According to r2SCAN, ZrNbV4 (F-43m) has a lattice constant a of 7.226 Å, a volumetric mass density of 6.830 g/cc, a nearest-neighbor distance averaged over all atoms of 2.698 Å, a shortest V–X distance (X in the first shell) of 2.549 Å and a longest V–neighbour distance in the first coordination sphere of 2.560 Å.